Ag₄In₄Se₃S₅ [P1]; WC (remark: doubtful: it includes the strain energy of another functional's geometry); energy of mixing ΔE_mix (reference states: AgInS₂ and AgInSe₂, both in space group Pna21): 1.688 meV per atom